Computed values

Crystal; Space group; System; Method; Volume [Å³/atom]
Zr₂Hf₂C₃O; #166; at 10 GPa; HSE; 12.0